r²SCAN gives Ba2 H5 Ni1 (space group P4/nmm) a shear modulus μ of 22 GPa and a Young modulus of 55 GPa. r²SCAN predicts that B3 Cr1 Mn1 (space group Cmcm) has a shear modulus μ of 202 GPa and a Young modulus of 470 GPa. r²SCAN predicts that NaCl-type scandium monosulphide has a shear modulus μ of 58.9 GPa and a Young modulus of 149 GPa. r2SCAN+rVV10 predicts that LiCa2C3H (space group P4/mbm) has a shear modulus μ of 46 GPa and a Young modulus of 115 GPa. r²SCAN predicts that ThPt2 (space group I4/mmm) has a shear modulus μ of 67 GPa and a Young modulus of 176 GPa. r²SCAN gives B2 Fe5 Ni3 Y2 (space group P6mm) a shear modulus μ of 87 GPa and a Young modulus of 219 GPa. r2SCAN+rVV10 gives rhombohedral tetraaluminium tricarbide a shear modulus μ of 124 GPa and a Young modulus of 301 GPa. r²SCAN predicts that Ni1 Ru3 Y2 (space group R-3m) has a shear modulus μ of 51 GPa and a Young modulus of 140 GPa. r²SCAN gives Co1 Ir1 (space group P-6m2) a shear modulus μ of 147 GPa and a Young modulus of 376 GPa. r²SCAN gives Fe6 Ge6 Ti1 (space group P6/mmm) a shear modulus μ of 89 GPa and a Young modulus of 222 GPa. r²SCAN gives La3Rh2In3 (space group C2/m) a shear modulus μ of 32 GPa and a Young modulus of 82 GPa. r2SCAN+rVV10 gives As1 Se1 Si1 (space group C2/m) a shear modulus μ of 17 GPa and a Young modulus of 41 GPa.